Computed values

VTe5 (space group Cmcm), sheet, 2 layers by HSE06+D3(BJ) → DOS near EF (about ±0.2 eV) 0.124 states/eV per atom, maximum local spin moment 1.829 μ_B
SnAu (space group Pm3̄m, No. 221) by PBEsol → DOS near EF (about ±0.2 eV) 0.416 states/eV per atom, average electron speed at the Fermi level 12.90 10⁵ m/s